Simulation summary

Within HSE06, intermetallic Sc₆Au₅Ga(010) surface (space group #65) (14.3 Å slab) is found to have a calculated E_gap of 0.00 eV.

Within MGGAC, ordered GaP₀.₂Sb₀.₈(100) surface (space group #44) (8.5 Å slab) is found to have a calculated E_gap of 1.30 eV.

Hg3CdSe2Te2 (space group Cm) was studied in AM05, where its calculated E_gap equals 0.00 eV.

intermetallic Pt₂AuSn₆(10-10) surface (space group #162) (11.5 Å slab) was studied in LDA, where its calculated E_gap equals 0.00 eV.

Within HSEsol, the (100) surface of lanthanum tin oxide (LaSnO) (space group #129) (6.1 Å slab) is found to have a calculated E_gap of 0.00 eV.

The (101) surface of niobium gallium germanide (Nb₄GaGe) (space group #124) (6.0 Å slab) was studied in HSE06, where its calculated E_gap equals 0.00 eV.

intermetallic Hf₃Rh₄In (space group #12) was studied in r²SCAN, where its calculated E_gap equals 0.00 eV.

Within HSE06, Ti₃Ir₂NiInAl₂(010) surface (space group #38) (6.2 Å slab) is found to have a calculated E_gap of 0.00 eV.